First-principles data

MACE-MPA-0 (machine-learned potential) predicts that MoSi2-type Cr2Al (+0.8% biaxial strain in the (110) plane) (remark: without LO-TO splitting) has a highest phonon wavenumber at q = 0 (without LO–TO splitting) of 331 cm-1.
r²SCAN+SOC gives AgCuCdSiTe4 (I-4) (-1% biaxial strain in the (110) plane) an average volume per atom of 29.4 Å³ per atom.
r²SCAN+D3(BJ) predicts that Mg2CdZnO4 (I-42m) (+2.4% biaxial strain in the (001) plane) has an average volume per atom of 12.7 Å³ per atom.
DFT-PBEsol gives La2Co3Ni (R-3m) a bulk modulus B0 of 112 GPa.